Relaxed structures from a DFT study of Ti at the Σ13 (510)[001] symmetric tilt grain boundary in fcc Al

They can include metastable forms and reference structures, such as a clean host or a free molecule. Learned potentials proposed many of the starting structures, and made any amorphous part.

A periodic cell (Al203Ti), relaxed in r2SCAN with the first 30 atoms held:
204
Lattice="11.984 0 0 0 10.1844 0 0 0 27.3918" pbc="T T T"
Al 0.999 0.685 0.149
Al 4.993 0.685 0.149
Al 8.988 0.685 0.149
Al 0.999 6.846 0.127
Al 4.993 6.846 0.127
Al 8.988 6.846 0.127
Al 2.996 8.912 0.15
Al 6.991 8.912 0.15
Al 10.985 8.912 0.15
Al 2.996 4.814 0.486
Al 6.991 4.814 0.486
Al 10.985 4.814 0.486
Al 0.999 2.981 1.488
Al 4.993 2.981 1.488
Al 8.988 2.981 1.488
Al 2.996 0.987 1.898
Al 6.991 0.987 1.898
Al 10.985 0.987 1.898
Al 2.996 7.18 25.396
Al 6.991 7.18 25.396
Al 10.985 7.18 25.396
Al 0.999 9.129 25.543
Al 4.993 9.129 25.543
Al 8.988 9.129 25.543
Al 2.996 1.047 25.821
Al 6.991 1.047 25.821
Al 10.985 1.047 25.821
Al 0.999 3.084 26.283
Al 4.993 3.084 26.283
Al 8.988 3.084 26.283
Al 0.997 9.087 2.139
Al 8.986 9.085 2.149
Al 4.995 9.087 2.15
Al 2.996 7.154 2.317
Al 6.991 7.155 2.308
Al 10.986 7.152 2.314
Al 4.996 5.329 2.744
Al 8.985 5.329 2.744
Al 0.996 5.325 2.752
Al 2.998 3.384 3.301
Al 6.993 3.377 3.3
Al 10.984 3.383 3.302
Al 0.996 1.349 3.76
Al 4.989 1.349 3.776
Al 8.989 1.348 3.777
Al 2.997 9.529 4.082
Al 6.99 9.535 4.098
Al 10.984 9.528 4.078
Al 0.999 7.581 4.411
Al 4.997 7.581 4.426
Al 8.984 7.582 4.426
Al 2.997 5.681 4.802
Al 6.99 5.675 4.801
Al 10.982 5.681 4.802
Al 0.996 3.744 5.235
Al 4.982 3.739 5.245
Al 8.996 3.735 5.246
Al 2.987 1.76 5.654
Al 6.991 1.757 5.653
Al 10.991 1.757 5.652
Al 0.994 9.958 6.017
Al 4.986 9.958 6.041
Al 8.989 9.958 6.04
Al 2.985 8.007 6.407
Al 6.988 7.991 6.409
Al 10.991 8.007 6.406
Al 0.996 6.067 6.801
Al 4.98 6.054 6.811
Al 8.995 6.053 6.812
Al 2.982 4.115 7.198
Al 6.989 4.115 7.192
Al 10.992 4.117 7.201
Al 0.993 2.157 7.605
Al 4.986 2.159 7.609
Al 8.985 2.159 7.608
Al 2.977 0.208 7.985
Al 6.987 0.19 7.974
Al 10.994 0.208 7.984
Al 0.992 8.434 8.362
Al 4.977 8.402 8.367
Al 8.991 8.402 8.367
Al 2.981 6.441 8.763
Al 6.987 6.418 8.773
Al 10.996 6.44 8.763
Al 0.993 4.483 9.194
Al 4.982 4.481 9.208
Al 8.989 4.482 9.21
Al 2.981 2.552 9.553
Al 6.985 2.574 9.56
Al 10.99 2.554 9.554
Ti 0.992 0.627 9.906
Al 5 0.618 9.913
Al 8.967 0.614 9.916
Al 2.964 8.829 10.255
Al 6.982 8.792 10.258
Al 11.001 8.831 10.254
Al 0.994 6.775 10.697
Al 4.976 6.767 10.726
Al 8.992 6.767 10.73
Al 2.969 4.821 11.22
Al 6.985 4.819 11.224
Al 11.001 4.817 11.224
Al 0.993 2.958 11.637
Al 4.971 2.996 11.675
Al 8.993 2.996 11.672
Al 2.976 1.037 11.829
Al 10.989 1.038 11.828
Al 6.981 1.075 11.849
Al 4.973 9.143 12.114
Al 8.982 9.144 12.114
Al 0.99 9.156 12.109
Al 2.953 7.098 12.58
Al 6.983 7.084 12.59
Al 11.024 7.097 12.58
Al 4.97 1.287 13.847
Al 8.985 1.288 13.847
Al 2.952 3.341 13.789
Al 6.975 3.336 13.815
Al 11.002 3.338 13.786
Al 6.975 9.502 13.838
Al 0.988 1.284 13.865
Al 2.975 9.503 13.862
Al 10.981 9.502 13.859
Al 4.972 5.346 14.224
Al 8.976 5.348 14.222
Al 0.983 5.387 14.296
Al 2.991 7.21 15.193
Al 6.972 7.209 15.193
Al 10.958 7.21 15.191
Al 0.984 9.201 15.623
Al 4.979 9.203 15.599
Al 8.972 9.203 15.597
Al 6.979 1.095 15.842
Al 2.982 1.098 15.864
Al 10.974 1.096 15.865
Al 0.986 3.024 16.036
Al 4.983 3.027 16.015
Al 8.976 3.028 16.017
Al 2.987 4.857 16.453
Al 6.976 4.862 16.453
Al 10.966 4.859 16.455
Al 0.987 6.808 17.006
Al 4.983 6.811 17.009
Al 8.972 6.812 17.008
Al 2.986 8.836 17.482
Al 6.977 8.84 17.478
Al 10.969 8.839 17.482
Al 0.988 0.654 17.812
Al 4.984 0.654 17.8
Al 8.976 0.654 17.8
Al 2.987 2.607 18.131
Al 6.98 2.602 18.12
Al 10.974 2.607 18.13
Al 0.989 4.515 18.51
Al 4.986 4.508 18.507
Al 8.973 4.51 18.508
Al 2.985 6.447 18.938
Al 10.973 6.449 18.936
Al 6.979 6.45 18.942
Al 0.989 8.429 19.36
Al 4.987 8.428 19.355
Al 8.975 8.428 19.354
Al 2.988 0.232 19.746
Al 6.983 0.231 19.744
Al 10.973 0.231 19.745
Al 0.993 2.201 20.116
Al 4.988 2.199 20.114
Al 8.981 2.201 20.114
Al 2.992 4.146 20.509
Al 6.985 4.141 20.507
Al 10.977 4.147 20.506
Al 0.991 6.088 20.896
Al 4.989 6.085 20.895
Al 8.979 6.085 20.895
Al 2.991 8.028 21.304
Al 6.985 8.03 21.304
Al 10.975 8.028 21.304
Al 0.996 10.004 21.684
Al 4.992 10.004 21.682
Al 8.981 10.004 21.68
Al 2.995 1.8 22.059
Al 6.986 1.802 22.061
Al 10.979 1.799 22.058
Al 0.998 3.774 22.463
Al 4.994 3.775 22.466
Al 8.986 3.774 22.467
Al 2.996 5.714 22.911
Al 6.99 5.713 22.912
Al 10.981 5.712 22.911
Al 0.996 7.625 23.266
Al 4.992 7.627 23.266
Al 8.984 7.626 23.266
Al 2.995 9.579 23.616
Al 6.989 9.575 23.619
Al 10.982 9.579 23.616
Al 0.999 1.395 23.959
Al 4.993 1.391 23.959
Al 8.989 1.391 23.957
Al 2.995 3.415 24.414
Al 6.987 3.415 24.416
Al 10.982 3.415 24.415
Al 1 5.362 24.929
Al 4.998 5.364 24.934
Al 8.989 5.365 24.936

A periodic cell (Al203Ti), relaxed in r2SCAN with the first 30 atoms held:
204
Lattice="11.984 0 0 0 10.1844 0 0 0 27.3918" pbc="T T T"
Al 0.999 0.685 0.149
Al 4.993 0.685 0.149
Al 8.988 0.685 0.149
Al 0.999 6.846 0.127
Al 4.993 6.846 0.127
Al 8.988 6.846 0.127
Al 2.996 8.912 0.15
Al 6.991 8.912 0.15
Al 10.985 8.912 0.15
Al 2.996 4.814 0.486
Al 6.991 4.814 0.486
Al 10.985 4.814 0.486
Al 0.999 2.981 1.488
Al 4.993 2.981 1.488
Al 8.988 2.981 1.488
Al 2.996 0.987 1.898
Al 6.991 0.987 1.898
Al 10.985 0.987 1.898
Al 2.996 7.18 25.396
Al 6.991 7.18 25.396
Al 10.985 7.18 25.396
Al 0.999 9.129 25.543
Al 4.993 9.129 25.543
Al 8.988 9.129 25.543
Al 2.996 1.047 25.821
Al 6.991 1.047 25.821
Al 10.985 1.047 25.821
Al 0.999 3.084 26.283
Al 4.993 3.084 26.283
Al 8.988 3.084 26.283
Al 0.997 9.088 2.149
Al 4.993 9.091 2.15
Al 8.988 9.089 2.146
Al 2.997 7.155 2.312
Al 6.993 7.156 2.312
Al 10.983 7.156 2.312
Al 0.997 5.33 2.742
Al 4.995 5.327 2.747
Al 8.986 5.326 2.744
Al 2.998 3.382 3.299
Al 6.991 3.379 3.296
Al 10.986 3.381 3.294
Al 0.995 1.346 3.771
Al 4.994 1.347 3.773
Al 8.986 1.346 3.77
Al 2.996 9.53 4.09
Al 6.995 9.53 4.09
Al 10.981 9.529 4.089
Al 0.996 7.58 4.418
Al 4.995 7.579 4.419
Al 8.987 7.578 4.418
Al 2.994 5.68 4.8
Al 6.989 5.674 4.799
Al 10.984 5.676 4.798
Al 0.995 3.742 5.233
Al 4.993 3.739 5.235
Al 8.985 3.738 5.234
Al 2.995 1.759 5.648
Al 10.982 1.759 5.65
Al 6.991 1.759 5.652
Al 0.992 9.958 6.03
Al 4.992 9.958 6.033
Al 8.983 9.957 6.032
Al 2.99 7.989 6.403
Al 6.987 7.987 6.404
Al 10.981 7.987 6.404
Al 0.995 6.044 6.805
Al 4.989 6.042 6.806
Al 8.985 6.043 6.799
Al 2.992 4.108 7.191
Al 6.99 4.106 7.189
Al 10.979 4.105 7.19
Al 0.994 2.166 7.597
Al 4.988 2.164 7.598
Al 8.981 2.161 7.602
Al 2.99 0.19 7.964
Al 6.987 0.19 7.975
Al 10.977 0.189 7.973
Al 0.989 8.39 8.345
Al 4.989 8.389 8.348
Al 8.979 8.393 8.347
Al 2.991 6.413 8.765
Al 6.986 6.415 8.76
Al 10.982 6.417 8.758
Al 0.992 4.479 9.213
Al 4.99 4.479 9.216
Al 8.984 4.482 9.214
Al 2.99 2.57 9.554
Al 6.987 2.568 9.563
Al 10.978 2.567 9.563
Al 0.989 0.615 9.897
Al 4.986 0.617 9.901
Al 8.98 0.617 9.918
Al 2.987 8.796 10.235
Al 6.984 8.801 10.253
Al 10.975 8.802 10.251
Al 0.994 6.781 10.714
Al 4.985 6.781 10.719
Al 8.981 6.783 10.713
Al 2.991 4.835 11.234
Al 6.977 4.825 11.238
Al 10.993 4.823 11.236
Al 1.004 3.01 11.708
Al 4.972 3.016 11.717
Al 8.983 3.019 11.695
Al 2.987 1.059 11.813
Al 6.981 1.073 11.843
Al 10.979 1.07 11.842
Al 0.987 9.152 12.102
Al 4.978 9.15 12.106
Al 8.975 9.152 12.12
Al 2.991 7.118 12.592
Al 6.992 7.107 12.58
Al 10.982 7.105 12.58
Al 8.976 1.287 13.846
Al 6.969 3.334 13.836
Al 10.977 3.34 13.833
Al 2.98 9.508 13.826
Al 0.996 1.275 13.86
Al 4.966 1.273 13.862
Al 2.977 3.288 13.876
Al 6.97 9.506 13.853
Al 10.976 9.507 13.853
Al 4.949 5.343 14.226
Al 1.012 5.351 14.24
Al 8.97 5.375 14.236
Al 2.985 7.19 15.189
Al 6.946 7.202 15.181
Al 10.988 7.2 15.18
Al 4.959 9.246 15.598
Al 8.971 9.198 15.596
Al 1 9.252 15.604
Ti 2.978 1.092 15.839
Al 6.997 1.104 15.848
Al 10.952 1.099 15.85
Al 0.987 3.012 16.034
Al 4.976 3.009 16.029
Al 8.977 3.048 16.016
Al 2.981 4.845 16.447
Al 6.957 4.859 16.438
Al 10.985 4.859 16.44
Al 1.007 6.845 16.995
Al 4.962 6.848 17.001
Al 8.973 6.807 16.976
Al 2.982 8.892 17.453
Al 6.962 8.859 17.454
Al 10.983 8.861 17.455
Al 1.003 0.693 17.786
Al 4.964 0.691 17.781
Al 8.975 0.663 17.796
Al 2.98 2.608 18.119
Al 6.981 2.613 18.116
Al 10.97 2.613 18.114
Al 0.993 4.532 18.491
Al 4.971 4.531 18.494
Al 8.976 4.524 18.495
Al 2.983 6.474 18.937
Al 6.966 6.465 18.918
Al 10.982 6.466 18.916
Al 8.975 8.433 19.339
Al 1 8.455 19.346
Al 4.97 8.456 19.349
Al 6.976 0.238 19.733
Al 10.978 0.238 19.735
Al 2.985 0.236 19.76
Al 0.998 2.207 20.111
Al 4.98 2.207 20.11
Al 8.981 2.203 20.111
Al 2.988 4.158 20.498
Al 6.977 4.151 20.494
Al 10.985 4.151 20.493
Al 0.989 6.095 20.886
Al 4.986 6.095 20.887
Al 8.98 6.087 20.881
Al 2.988 8.034 21.308
Al 6.984 8.034 21.293
Al 10.975 8.033 21.288
Al 0.993 10.004 21.69
Al 4.989 10.005 21.692
Al 8.982 10.007 21.67
Al 6.984 1.806 22.05
Al 2.993 1.804 22.069
Al 10.981 1.808 22.051
Al 0.997 3.782 22.454
Al 4.991 3.781 22.456
Al 8.987 3.775 22.456
Al 2.992 5.717 22.905
Al 6.989 5.717 22.905
Al 10.981 5.719 22.905
Al 0.992 7.629 23.261
Al 4.991 7.628 23.261
Al 8.985 7.63 23.263
Al 2.994 9.58 23.624
Al 6.989 9.58 23.613
Al 10.979 9.58 23.612
Al 0.995 1.397 23.959
Al 4.996 1.397 23.961
Al 8.987 1.395 23.954
Al 2.994 3.417 24.412
Al 6.99 3.42 24.413
Al 10.981 3.422 24.414
Al 0.999 5.366 24.932
Al 4.994 5.364 24.929
Al 8.989 5.368 24.934

A periodic cell (Al203Ti), relaxed in r2SCAN with the first 30 atoms held:
204
Lattice="11.984 0 0 0 10.1844 0 0 0 27.3918" pbc="T T T"
Al 0.999 0.685 0.149
Al 4.993 0.685 0.149
Al 8.988 0.685 0.149
Al 0.999 6.846 0.127
Al 4.993 6.846 0.127
Al 8.988 6.846 0.127
Al 2.996 8.912 0.15
Al 6.991 8.912 0.15
Al 10.985 8.912 0.15
Al 2.996 4.814 0.486
Al 6.991 4.814 0.486
Al 10.985 4.814 0.486
Al 0.999 2.981 1.488
Al 4.993 2.981 1.488
Al 8.988 2.981 1.488
Al 2.996 0.987 1.898
Al 6.991 0.987 1.898
Al 10.985 0.987 1.898
Al 2.996 7.18 25.396
Al 6.991 7.18 25.396
Al 10.985 7.18 25.396
Al 0.999 9.129 25.543
Al 4.993 9.129 25.543
Al 8.988 9.129 25.543
Al 2.996 1.047 25.821
Al 6.991 1.047 25.821
Al 10.985 1.047 25.821
Al 0.999 3.084 26.283
Al 4.993 3.084 26.283
Al 8.988 3.084 26.283
Al 0.996 9.088 2.148
Al 4.994 9.09 2.149
Al 8.988 9.089 2.15
Al 2.997 7.156 2.315
Al 6.99 7.158 2.313
Al 10.986 7.156 2.312
Al 0.996 5.33 2.742
Al 4.991 5.329 2.742
Al 8.986 5.332 2.741
Al 2.997 3.383 3.298
Al 6.992 3.381 3.295
Al 10.984 3.383 3.294
Al 0.996 1.348 3.774
Al 4.991 1.349 3.775
Al 8.986 1.349 3.775
Al 2.996 9.534 4.094
Al 6.992 9.535 4.095
Al 10.985 9.533 4.092
Al 0.995 7.584 4.421
Al 4.995 7.585 4.42
Al 8.986 7.583 4.418
Al 2.995 5.682 4.799
Al 6.99 5.679 4.796
Al 10.983 5.68 4.797
Al 0.996 3.744 5.235
Al 4.991 3.742 5.237
Al 8.985 3.741 5.236
Al 2.994 1.763 5.656
Al 6.989 1.762 5.655
Al 10.984 1.762 5.654
Al 0.997 9.96 6.036
Al 4.99 9.961 6.038
Al 8.984 9.962 6.039
Al 2.993 7.994 6.411
Al 6.988 7.994 6.406
Al 10.982 7.995 6.404
Al 0.994 6.05 6.805
Al 4.992 6.05 6.805
Al 8.983 6.048 6.803
Al 2.993 4.113 7.197
Al 6.987 4.108 7.193
Al 10.982 4.108 7.195
Al 0.995 2.165 7.606
Al 4.989 2.165 7.605
Al 8.982 2.165 7.601
Al 2.992 0.196 7.979
Al 6.986 0.193 7.98
Al 10.98 0.193 7.978
Al 0.994 8.398 8.355
Al 4.985 8.399 8.357
Al 8.98 8.397 8.356
Al 2.99 6.424 8.77
Al 6.983 6.421 8.761
Al 10.984 6.422 8.761
Al 0.997 4.485 9.217
Al 4.986 4.486 9.216
Al 8.982 4.487 9.205
Al 2.99 2.573 9.571
Al 6.987 2.575 9.56
Al 10.976 2.575 9.562
Al 0.988 0.623 9.919
Al 4.987 0.622 9.92
Al 8.979 0.626 9.912
Al 2.988 8.813 10.262
Al 6.98 8.81 10.258
Al 10.982 8.808 10.257
Al 0.991 6.79 10.726
Al 4.988 6.788 10.727
Al 8.981 6.785 10.709
Al 2.993 4.843 11.249
Al 6.987 4.833 11.227
Al 10.982 4.835 11.227
Al 0.995 3.02 11.694
Al 4.984 3.018 11.69
Al 8.984 3.02 11.693
Al 2.986 1.063 11.849
Al 6.98 1.077 11.846
Al 10.986 1.075 11.847
Al 0.995 9.156 12.136
Al 4.974 9.155 12.136
Al 8.979 9.156 12.105
Al 2.992 7.135 12.594
Al 6.998 7.107 12.586
Al 10.971 7.108 12.586
Al 8.979 1.289 13.843
Al 6.96 3.336 13.824
Al 10.996 3.339 13.831
Al 2.985 3.353 13.798
Al 6.987 9.51 13.839
Al 10.968 9.508 13.842
Al 0.997 1.287 13.854
Al 4.973 1.289 13.852
Al 2.984 9.508 13.904
Al 8.976 5.348 14.176
Al 0.989 5.353 14.297
Al 4.984 5.357 14.297
Al 2.981 7.159 15.184
Al 6.99 7.219 15.196
Al 10.962 7.219 15.197
Al 0.937 9.208 15.604
Al 5.033 9.206 15.599
Al 8.976 9.207 15.598
Al 2.984 1.109 15.874
Al 6.984 1.09 15.86
Al 10.97 1.091 15.862
Al 0.991 3.003 16.043
Al 4.983 3.007 16.04
Al 8.979 3.037 16.012
Al 2.983 4.824 16.436
Al 6.977 4.859 16.443
Al 10.974 4.856 16.44
Al 1.004 6.841 17.003
Al 4.968 6.836 17.001
Al 8.978 6.807 17.002
Ti 2.985 8.85 17.358
Al 7.003 8.846 17.48
Al 10.951 8.841 17.479
Al 1.009 0.646 17.789
Al 4.967 0.64 17.79
Al 8.979 0.673 17.796
Al 2.987 2.63 18.138
Al 6.978 2.617 18.12
Al 10.984 2.615 18.12
Al 1.001 4.537 18.491
Al 4.975 4.537 18.492
Al 8.981 4.516 18.496
Al 2.987 6.492 18.903
Al 6.972 6.462 18.925
Al 10.983 6.465 18.927
Al 1.022 8.448 19.319
Al 4.953 8.447 19.316
Al 8.98 8.435 19.362
Al 2.988 0.221 19.693
Al 6.974 0.232 19.73
Al 10.983 0.234 19.729
Al 1.006 2.212 20.095
Al 4.976 2.21 20.093
Al 8.983 2.212 20.113
Al 2.991 4.171 20.495
Al 6.975 4.156 20.494
Al 10.991 4.156 20.493
Al 1.001 6.105 20.887
Al 4.978 6.105 20.888
Al 8.982 6.088 20.894
Al 2.991 8.032 21.308
Al 6.977 8.036 21.294
Al 10.988 8.034 21.293
Al 1.008 10.004 21.666
Al 4.98 10.002 21.665
Al 8.984 10.006 21.679
Al 2.993 1.805 22.039
Al 6.978 1.801 22.044
Al 10.989 1.8 22.043
Al 1 3.781 22.451
Al 4.992 3.778 22.451
Al 8.988 3.773 22.46
Al 2.994 5.713 22.915
Al 6.992 5.715 22.906
Al 10.983 5.716 22.902
Al 0.995 7.625 23.27
Al 4.994 7.627 23.271
Al 8.986 7.629 23.256
Al 2.997 9.579 23.622
Al 6.987 9.582 23.61
Al 10.984 9.582 23.61
Al 1.002 1.393 23.947
Al 4.991 1.394 23.949
Al 8.989 1.388 23.956
Al 2.993 3.41 24.404
Al 6.988 3.414 24.409
Al 10.982 3.417 24.41
Al 0.998 5.363 24.93
Al 4.997 5.36 24.93
Al 8.991 5.368 24.943

A periodic cell (Al203Ti), relaxed in r2SCAN with the first 30 atoms held:
204
Lattice="11.984 0 0 0 10.1844 0 0 0 27.3918" pbc="T T T"
Al 0.999 0.685 0.149
Al 4.993 0.685 0.149
Al 8.988 0.685 0.149
Al 0.999 6.846 0.127
Al 4.993 6.846 0.127
Al 8.988 6.846 0.127
Al 2.996 8.912 0.15
Al 6.991 8.912 0.15
Al 10.985 8.912 0.15
Al 2.996 4.814 0.486
Al 6.991 4.814 0.486
Al 10.985 4.814 0.486
Al 0.999 2.981 1.488
Al 4.993 2.981 1.488
Al 8.988 2.981 1.488
Al 2.996 0.987 1.898
Al 6.991 0.987 1.898
Al 10.985 0.987 1.898
Al 2.996 7.18 25.396
Al 6.991 7.18 25.396
Al 10.985 7.18 25.396
Al 0.999 9.129 25.543
Al 4.993 9.129 25.543
Al 8.988 9.129 25.543
Al 2.996 1.047 25.821
Al 6.991 1.047 25.821
Al 10.985 1.047 25.821
Al 0.999 3.084 26.283
Al 4.993 3.084 26.283
Al 8.988 3.084 26.283
Al 0.996 9.09 2.147
Al 4.995 9.092 2.15
Al 8.986 9.093 2.149
Al 2.994 7.154 2.31
Al 6.994 7.158 2.314
Al 10.982 7.159 2.314
Al 0.994 5.33 2.743
Al 4.995 5.329 2.744
Al 8.985 5.326 2.742
Al 2.997 3.384 3.298
Al 6.992 3.38 3.297
Al 10.985 3.384 3.296
Al 0.996 1.351 3.774
Al 4.992 1.352 3.775
Al 8.985 1.352 3.771
Al 2.995 9.535 4.089
Al 6.994 9.537 4.094
Al 10.985 9.535 4.093
Al 0.997 7.586 4.416
Al 4.993 7.584 4.417
Al 8.987 7.585 4.418
Al 2.991 5.682 4.797
Al 6.989 5.682 4.797
Al 10.983 5.683 4.798
Al 0.995 3.746 5.235
Al 4.99 3.744 5.235
Al 8.986 3.74 5.234
Al 2.993 1.76 5.654
Al 6.99 1.766 5.651
Al 10.985 1.764 5.654
Al 0.995 9.965 6.036
Al 4.989 9.964 6.036
Al 8.985 9.961 6.035
Al 2.99 8 6.404
Al 6.984 7.996 6.406
Al 10.988 7.996 6.407
Al 8.985 6.048 6.794
Al 0.995 6.052 6.796
Al 4.989 6.051 6.796
Al 2.991 4.116 7.195
Al 6.981 4.109 7.194
Al 10.99 4.11 7.194
Al 0.998 2.166 7.607
Al 4.983 2.167 7.607
Al 8.983 2.167 7.605
Al 2.99 0.197 7.984
Al 6.984 0.19 7.979
Al 10.983 0.191 7.98
Al 8.982 8.399 8.348
Al 1 8.401 8.354
Al 4.976 8.399 8.353
Al 2.991 6.435 8.758
Al 6.981 6.425 8.755
Al 10.986 6.426 8.755
Al 1 4.487 9.216
Al 4.976 4.486 9.215
Al 8.981 4.491 9.21
Al 2.986 2.57 9.577
Al 6.98 2.578 9.565
Al 10.983 2.577 9.566
Al 0.981 0.626 9.912
Al 4.991 0.627 9.914
Al 8.981 0.622 9.915
Al 2.987 8.836 10.308
Al 6.974 8.805 10.258
Al 10.988 8.807 10.259
Al 0.983 6.793 10.698
Al 4.998 6.792 10.693
Al 8.981 6.793 10.702
Al 6.989 4.835 11.222
Al 10.977 4.836 11.226
Al 2.993 4.886 11.224
Al 8.981 3.029 11.702
Al 1 3.06 11.71
Al 4.979 3.05 11.701
Al 6.979 1.079 11.849
Al 2.984 1.108 11.859
Al 10.98 1.082 11.853
Al 5.007 9.146 12.145
Al 0.964 9.153 12.144
Al 8.978 9.156 12.097
Al 3.003 7.143 12.576
Al 6.996 7.106 12.584
Al 10.969 7.108 12.586
Al 1.015 1.271 13.844
Al 4.956 1.27 13.842
Al 6.972 3.342 13.819
Al 10.977 3.339 13.816
Al 2.986 3.426 13.817
Ti 2.983 9.52 13.825
Al 7.017 9.512 13.847
Al 8.977 1.297 13.851
Al 10.935 9.514 13.85
Al 8.977 5.369 14.218
Al 0.934 5.367 14.255
Al 5.029 5.371 14.27
Al 2.979 7.232 15.174
Al 6.994 7.212 15.192
Al 10.954 7.21 15.193
Al 0.982 9.207 15.567
Al 4.984 9.202 15.563
Al 8.974 9.214 15.626
Al 2.983 1.105 15.826
Al 6.97 1.103 15.843
Al 10.983 1.105 15.842
Al 1 3.044 16.012
Al 4.969 3.048 16.008
Al 8.979 3.035 16.013
Al 2.983 4.898 16.431
Al 6.98 4.856 16.45
Al 10.969 4.857 16.454
Al 0.984 6.818 17.011
Al 4.985 6.817 17.009
Al 8.976 6.816 17.016
Al 2.985 8.855 17.436
Al 6.962 8.841 17.465
Al 10.988 8.838 17.464
Al 4.985 0.65 17.795
Al 0.987 0.654 17.795
Al 8.978 0.66 17.799
Al 2.987 2.601 18.102
Al 6.97 2.61 18.117
Al 10.984 2.61 18.114
Al 1.001 4.514 18.494
Al 4.971 4.515 18.494
Al 8.979 4.516 18.504
Al 2.986 6.46 18.94
Al 6.973 6.454 18.939
Al 10.978 6.453 18.935
Al 0.999 8.43 19.356
Al 4.977 8.432 19.356
Al 8.978 8.434 19.351
Al 2.988 0.232 19.734
Al 6.979 0.228 19.734
Al 10.979 0.23 19.736
Al 0.999 2.198 20.103
Al 4.983 2.199 20.101
Al 8.982 2.2 20.107
Al 2.989 4.147 20.501
Al 6.977 4.144 20.502
Al 10.985 4.147 20.5
Al 0.991 6.086 20.9
Al 4.986 6.086 20.9
Al 8.98 6.088 20.901
Al 2.991 8.033 21.305
Al 6.982 8.031 21.3
Al 10.98 8.031 21.296
Al 0.995 10.006 21.68
Al 4.989 10.006 21.679
Al 8.984 10.005 21.68
Al 2.994 1.798 22.053
Al 6.986 1.804 22.055
Al 10.981 1.805 22.055
Al 0.998 3.776 22.461
Al 4.993 3.776 22.462
Al 8.987 3.774 22.463
Al 2.995 5.713 22.914
Al 6.988 5.713 22.909
Al 10.983 5.714 22.911
Al 0.991 7.626 23.265
Al 4.992 7.626 23.267
Al 8.985 7.625 23.263
Al 2.995 9.579 23.62
Al 6.99 9.58 23.615
Al 10.98 9.579 23.614
Al 0.998 1.393 23.955
Al 4.995 1.394 23.955
Al 8.989 1.396 23.958
Al 2.994 3.416 24.413
Al 6.99 3.417 24.415
Al 10.981 3.416 24.413
Al 0.995 5.363 24.934
Al 4.997 5.362 24.933
Al 8.989 5.361 24.934
